Simulation summary

Compound; Space group; Method; Average electron effective mass [m_e]
Ca2LaSbO6; Pc, No. 7; r2SCAN meta-GGA; 0.65
Rb3CaSn2Br9; P-3m1; r2SCAN+rVV10; 0.49
BaSrF4; I41/amd; r2SCAN meta-GGA; 0.53
Bi2PdO4; P4/ncc, No. 130; r2SCAN meta-GGA; 0.69
C20H8F12N2O8Ru2; P-1, No. 2; r2SCAN+rVV10; 3.90
Cs3Li2UBr9; P-3m1; r2SCAN+U; 8.30
K3ZrS3; C2/m, No. 12; r2SCAN+rVV10; 0.88
K6SI2Cl2; C2/m, No. 12; r2SCAN+rVV10; 0.54
ScWN3; P21/m; r2SCAN meta-GGA; 0.54
CsInP2Se7; C2; r2SCAN+rVV10; 1.00
Sc4N2Se3; C2/m, No. 12; r2SCAN meta-GGA; 1.00
Mg2SnBr6; P-31m, No. 162; r2SCAN+rVV10; 0.80